Computed values

DFT (r2SCAN) gives a defect pair of interstitial H and a Cl-on-O substitution in monoclinic ZrO₂ (charge 0, on the O site with 3 Zr at 2.05 to 2.16 Å, atom: Zr with 6 O at 2.05 to 2.35 Å, 1 H at 2.14 Å and 1 Cl at 2.77 Å, 2.1 Å from the defect) a ground-state q_Bader(Zr) of 2.61 e and a Bader charge difference Δq of Zr (defective minus pristine crystal) of -0.05 e.